Formula & Space group & Theory & Result \\
\hline
KTcF8 & P4/nmm & r²SCAN & energy above hull (E$_{hull}$) 0.0 meV per atom; energy of cohesion 3.63 eV/atom; calculated density 3.65 g cm⁻³ \\
Sr$_2$ZnSbO$_6$ & R-3 & r²SCAN & ρ × λ (worst axis) 28.2 ×10⁻¹⁶ Ω m²; spin polarization P of the electric current -99 % \\
Pb$_2$AcUS$_6$ (lead actinium uranium sulfide) & R3 & r2SCAN+rVV10 & volume 28.7 Å³/atom \\
V$_3$SbO$_9$ & Cc & r²SCAN & electron effective mass along [010] 1.5 m_e; m$_e$*[100] 1.9 m_e; conduction-band effective mass normal to the (001) plane 3.4 m_e \\